1. Ta3Nb2 [I4/mmm]: r²SCAN dip position in the reflection spectrum 570 nm, reflectance at the dip 42 %
2. Zr₅Ru₆Sb [Immm]: r²SCAN dip position in the reflection spectrum 660 nm, reflectance at the dip 49 %
3. Sc₇Pd₂TeSe [Imm2]: r²SCAN dip position in the reflection spectrum 410 nm, reflectance at the dip 33 %
4. TiCoRuSn [F4̄3m]: r²SCAN dip position in the reflection spectrum 670 nm, reflectance at the dip 42 %
5. Sr₂Pd₄GaSi₃ [P4̄m2]: r²SCAN dip position in the reflection spectrum 670 nm, reflectance at the dip 68 %
6. YPd₂Sn [Fm3̄m]: r²SCAN dip position in the reflection spectrum 450 nm, reflectance at the dip 23 %
7. BaAuAl₂ [R3m]: r²SCAN dip position in the reflection spectrum 410 nm, reflectance at the dip 36 %
8. Ho₃Pd₄Ge₄ [Immm]: r²SCAN dip position in the reflection spectrum 490 nm, reflectance at the dip 43 %
9. Ca₂Pd₆P₃ [P6̄2m]: r²SCAN dip position in the reflection spectrum 580 nm, reflectance at the dip 50 %
10. YSb₄Te₇ [P3̄m1]: r²SCAN+rVV10 dip position in the reflection spectrum 480 nm, reflectance at the dip 57 %
11. Y3Cu2Sn4 [C2/m]: r²SCAN dip position in the reflection spectrum 440 nm, reflectance at the dip 46 %
12. PtTeS [P3m1]: r²SCAN+rVV10 dip position in the reflection spectrum 720 nm, reflectance at the dip 53 %
13. CaLaS₂ [P4/mmm]: r²SCAN dip position in the reflection spectrum 440 nm, reflectance at the dip 7 %
14. CuAgZn₄ [P4/mmm]: r²SCAN dip position in the reflection spectrum 650 nm, reflectance at the dip 63 %
15. Ba2Zn2Sn [Cmmm]: r²SCAN dip position in the reflection spectrum 580 nm, reflectance at the dip 42 %
16. PaPdSi [P3m1]: r²SCAN dip position in the reflection spectrum 520 nm, reflectance at the dip 46 %
17. AgAl [P2₁/m]: r²SCAN dip position in the reflection spectrum 610 nm, reflectance at the dip 65 %
18. Ba₆Sr₂RhPt [Fm3̄m]: r²SCAN dip position in the reflection spectrum 480 nm, reflectance at the dip 39 %
19. BaNiRhGe2 [I-4m2]: r²SCAN dip position in the reflection spectrum 500 nm, reflectance at the dip 38 %
20. Y4Ru3In [P4/mmm]: r²SCAN dip position in the reflection spectrum 400 nm, reflectance at the dip 41 %
21. WIr2Pt [Ama2]: r²SCAN dip position in the reflection spectrum 670 nm, reflectance at the dip 56 %
22. CaNiSn₂ [P2₁/m]: r²SCAN dip position in the reflection spectrum 520 nm, reflectance at the dip 42 %
23. V₃WCr [C2/m]: r²SCAN dip position in the reflection spectrum 420 nm, reflectance at the dip 54 %
24. Sc5NiPd4 [P4/mmm]: r²SCAN dip position in the reflection spectrum 450 nm, reflectance at the dip 26 %
25. IrPd₂Sn₄ [R3̄m]: r²SCAN dip position in the reflection spectrum 670 nm, reflectance at the dip 51 %
26. Zr₂GaTe [Cmcm]: r²SCAN+rVV10 dip position in the reflection spectrum 410 nm, reflectance at the dip 40 %
27. SrCuS2 [P4/nmm]: r²SCAN dip position in the reflection spectrum 500 nm, reflectance at the dip 12 %
28. La₂YSnO [P4/mmm]: r²SCAN dip position in the reflection spectrum 410 nm, reflectance at the dip 39 %
29. La₂Ir₃GaAl₄ [P4̄m2]: r²SCAN dip position in the reflection spectrum 570 nm, reflectance at the dip 50 %
30. Sc4NiAu2Zn [R-3m]: r²SCAN dip position in the reflection spectrum 400 nm, reflectance at the dip 33 %
31. NiAuAl [I4mm]: r²SCAN dip position in the reflection spectrum 480 nm, reflectance at the dip 38 %
32. CuAu3Zn4 [R-3m]: r²SCAN dip position in the reflection spectrum 520 nm, reflectance at the dip 58 %